Compound; Symmetry; System; Theory; Result
antiperovskite Mn3NiN; Pm-3m; -; r²SCAN; formation energy per atom -0.4 eV atom⁻¹
RuTcBr6; P-31m; transition: Néel; PBE linear response; Curie-Weiss temperature from linear response -217 K